Computed values

We ran r2SCAN ΔSCF on r2SCAN+rVV10 geometries on an I atom (bonded to Ta; one of 5 alike) of intact adsorbed TaI5 on silanol-terminated SiO$_{2}$ (α-cristobalite, (101) face) with 4.9 single ≡Si–OH sites per nm² (adsorbed at an areal density of 0.61/nm²) (remark: its lab check passed, but had no case like this) and found that its I 3d5/2 core-level binding energy (CLBE, from the surface's pre-adsorption vacuum level, aligned to one measured peak) is 625.26 eV. We ran PBEsol ΔSCF on r2SCAN+rVV10 geometries on an I atom (bonded to Ti of the surface) of reacted SiH2I2 (split into H2ISi (on O and Ti) and I (on Ti)) on clean anatase TiO$_{2}$(101) surface (adsorbed at an areal density of 0.86/nm²) (remark: its lab check passed, but had no case like this; other products may be lower) and found that its I 3d5/2 core-level binding energy (CLBE, from the surface's pre-adsorption vacuum level, aligned to one measured peak) is 623.97 eV. We ran PBEsol ΔSCF on r2SCAN+rVV10 geometries on an I atom (in I3Ti; bonded to Ti, and to Ir of the surface; one of 2 alike) of reacted TiI4 (split into I3Ti (on Ir and O) and I (on Ir)) on Ir(111)-(2×2)-O (θ = 1/4, fcc sites) (adsorbed at an areal density of 0.98/nm²) (remark: its lab check passed, but had no case like this; other products may be lower) and found that its I 3d5/2 core-level binding energy (CLBE, Fermi-level reference, aligned to one measured peak) is 619.04 eV. We ran RPBE ΔSCF on r2SCAN+rVV10 geometries on an I atom (in I3Ti; bonded to Ti, and to W of the surface) of reacted TiI4 (split into I3Ti (on W) and I (on W)) on bare W(110) (coverage 0.88 per nm²) (remark: its lab check passed, but had no case like this; other products may be lower) and found that its I 3d5/2 core-level binding energy (CLBE, Fermi-level reference, aligned to one measured peak) is 619.84 eV. When an I atom (bonded to Si, and to Hf of the surface; accepting an H bond from O) of intact adsorbed SiI4 on a-HfO$_{2}$ with OH coverage of 6.7 nm⁻² (adsorbed at an areal density of 0.84/nm²) is calculated with r2SCAN ΔSCF on r2SCAN+rVV10 geometries (remark: its lab check passed, but had no case like this; one small patch, and a learned potential made the glass; at best metastable, as a reacted form is lower), the I 3d5/2 core-level binding energy (CLBE, from the surface's pre-adsorption vacuum level, aligned to one measured peak) is 623.33 eV. We ran r2SCAN ΔSCF on r2SCAN+rVV10 geometries on an I atom (bonded to Si; accepting an H bond from N) of intact adsorbed SiH2I2 on NH$_{2}$- and H-passivated Si(100)-2×1 (one of each per dimer, NH$_{2}$ lining one side of the row and H the other) (adsorbed at an areal density of 0.85/nm²) (remark: its lab check passed, but had no case like this; at best metastable, as a reacted form is lower) and found that its I 3d5/2 core-level binding energy (CLBE, from the surface's pre-adsorption vacuum level, aligned to one measured peak) is 623.04 eV. When an I atom (in I3Si; bonded to Si) of reacted SiI4 (split into I3Si (on Ti) and I (on Ti)) on bare TiN(100) surface (adsorbed at an areal density of 0.86/nm²) is calculated with PBEsol ΔSCF on r2SCAN+rVV10 geometries (remark: its lab check passed, but had no case like this; other products may be lower; a charge-transfer final state, so the main line may lie higher), the I 3d5/2 core-level binding energy (CLBE, Fermi-level reference, aligned to one measured peak) is 620.08 eV. When an I atom (in BI; bonded to B) of reacted BI3 (split into BI (on Cu) and 2 × I (on Cu)) on bare (111)-oriented copper surface (adsorbed at an areal density of 1.14/nm²) is calculated with r2SCAN ΔSCF on r2SCAN+rVV10 geometries (remark: its lab check passed, but had no case like this; other products may be lower), the I 3d5/2 core-level binding energy (CLBE, Fermi-level reference, aligned to one measured peak) is 619.58 eV.